H_i in the interface region of Al2O3 on In-terminated InP(001), 9.1 Å into the InP from interface 1, the upper cation-terminated (001) face of InP against Al2O3, bonded to 1 P at charge +1, bonded to 1 In at charge -1 by TASK (remark: one site in one model; shallow levels aren't counted; its depth differs with its charge) -> stable defect charge at EF − EV = 0, with EV that of InP 1 e, lowest-energy charge state with the Fermi level at the InP CBM -1 e